| Formula | Space group | Theory | Formation energy from the elements [eV/atom] |
|---|---|---|---|
| Hf3Rh2Zr | P4/mmm, no. 123 | rev-vdW-DF2 | -0.60 |
| LiLuS2 | I4_1/amd, no. 141 | PBEsol | -1.88 |